PBEsol on r2SCAN+rVV10 geometries predicts that a shorted capacitor of wurtzite Al0.67Sc0.33N (0001) on Pt(111) and under Zr-ended ZrN(111) (8 cation planes thick, ordered alloy with zigzag chains of the rarer cation, fcc Pt and rock-salt ZrN strained to fit the film, abrupt single-domain model) (remark: not checked against measurements) has an energy of the up-polarized state relative to the down-polarized state of 2.01 J/m².
PBEsol on r2SCAN+rVV10 geometries predicts that the Ni(001)/P4mm-PbZr0.5Ti0.5O3(001)/Ni(001) junction in short circuit (16 cation planes thick, ending in (Zr,Ti)O2 below and PbO above, ordered alloy, fcc Ni strained to fit the film, single domain) (remark: not checked against measurements; an interface reacted) has an energy of the up-polarized state relative to the down-polarized state of -0.40 J/m².